Os on Zr's site in monoclinic ZrO2 [P21/c] (charge +1, spin 3/2, about C1 symmetry, nucleus: Zr with 7 O at 2.04 to 2.25 Å, 3.22 Å from the atom with the most spin) was studied in DD-PBE0 on HSE06 geometries (remark: not checked against measurements; the sign means little, as η is near 1), where its quadrupole interaction constant eQV_zz/h for zirconium-91 equals -18.2 MHz.